| crystal | symmetry | case | method | minimum P–Hf interatomic distance in charge state -1 [Å] | phosphorus displacement from the lattice site in the -1 charge state [Å] |
|---|---|---|---|---|---|
| monoclinic HfO2 | P21/c | P on O's site, on the 4e site with 3 Hf + 1 O neighbours at a mean 2.19 Å | DFT-r2SCAN | 2.37 | 0.86 |